Calculated properties

When Pt on Si's site in 4H-SiC (P63mc) (4H polytype, charge -1, spin 3/2, on the hexagonal site of Si, about C3v symmetry, nucleus: Si with 4 C at 1.84 to 1.90 Å, 3.11 Å from the atom with the most spin, mean of 3 alike) is calculated with PBEsol on HSE06 geometries (remark: the isotropic part lacks core polarization), the isotropic part of the ²⁹Si hyperfine tensor is -4.89 MHz and the anisotropic ²⁹Si hyperfine constant b (A∥ = a + 2b) is -0.48 MHz. We ran DD-PBE0 on HSE06 geometries on the Bi_Si–Se_Si complex in Si (elemental silicon) (charge 0, spin 1/2, about C3v symmetry, nucleus: Si with 3 Si at 2.33 to 2.34 Å and 1 Se at 2.44 Å, with the most spin, mean of 3 alike) (remark: probably depends on the cell's size; the isotropic part lacks core polarization) and found that its isotropic part of the ²⁹Si hyperfine tensor is -16.0 MHz and its anisotropic ²⁹Si hyperfine constant b (A∥ = a + 2b) is -10.9 MHz. We ran r2SCAN on HSE06 geometries on Tc_Si in beta-trisilicon tetranitride (charge +2, spin 1/2, about Cs symmetry, nucleus: Si with 4 N at 1.71 to 1.78 Å, 3.05 Å from the atom with the most spin) (remark: the isotropic part lacks core polarization) and found that its isotropic part of the ²⁹Si hyperfine tensor is -31.1 MHz and its anisotropic ²⁹Si hyperfine constant b (A∥ = a + 2b) is -2.66 MHz.